Simulation summary

PET-OMAD-S (machine-learned potential) gives ZnGePAs (I2$_{1}$2$_{1}$2$_{1}$) a VRH shear modulus G of 41.09 GPa, a Hill Young's modulus E$_{H}$ of 103.7 GPa, an isotropic Poisson ratio (VRH) of 0.262, a polycrystalline longitudinal sound velocity of 5.137 km/s, a polycrystalline shear wave velocity of 2.919 km/s and a Debye temperature (elastic) of 350.2 K.
DFT (PBEsol) gives gallium substituting for cadmium (site 4 of 6) in Cd$_{6}$STe$_{5}$ (P3m1) (1/18 substitution) a calculated largest eigenvalue gap in the neighborhood of the Fermi level of 0.267 eV and a calculated HOMO-LUMO gap of 0.000 eV.
DFT-LDA predicts that Fe substituting for Ti (6-fold site) in Ti4AlN3 (P63/mmc) (12.5% Fe) (remark: doubtful: the moment doesn't fit the electron count, so bands are partly filled on this k-mesh) has a net spin magnetization integrated over the cell of 3.6 μB and a largest on-site spin moment of 3.096 μB.
r2SCAN meta-GGA gives Ca$_{2}$PdO$_{4}$ (Fd-3m) a density of states within about 0.4 eV of the Fermi energy of 1.004 states/eV per atom.
DFT (PBEsol) gives the (001) surface of NiGe (nickel monogermanide) (P4/nmm) (9.6 Å slab) a surface energy of 1.43 J/m2.
HISS predicts that the (10-10) surface of BaMg2FeH8 (P-3m1) (7.8 Å film) has an ionization potential of 5.81 eV.
r2SCAN meta-GGA gives ScNb$_{2}$O$_{6}$ (P2$_{1}$/c) a formation enthalpy of -3.13 eV atom⁻¹.
HSE06 hybrid DFT gives the (100) surface of ordered CdS$_{0.4}$Te$_{0.6}$ (Imm2) (8.8 Å slab) a surface energy of 0.24 J/m2.
rev-vdW-DF2 predicts that a neutral Al vacancy (site 3 of 4) in InAl2PAs2 (P3m1) (48-atom cell) has a calculated largest eigenvalue gap in the neighborhood of the Fermi level of 0.793 eV and a calculated HOMO-LUMO gap of 0.000 eV.
HSE06 hybrid DFT gives the (100) surface of MgPt$_{2}$In (I4/mmm) (6.2 Å slab) a density of states within about 0.2 eV of the Fermi energy of 0.363 states/eV per atom.
HSE06 hybrid DFT predicts that a (110) thin film of TiNbVIr (with a thickness of about 13 Å) has a calculated band gap of 0.00 eV.
DFT (PBEsol) gives a neutral manganese-on-germanium antisite in Mn$_{3}$Ge (I4/mmm) (cell size N$_{atoms}$ = 32) a density of states within about 0.4 eV of the Fermi energy of 0.807 states/eV per atom, a spin polarisation in the vicinity of the Fermi level of -25.92 %, a net spin magnetization integrated over the cell of 8.035 μB and a largest on-site spin moment of 2.646 μB.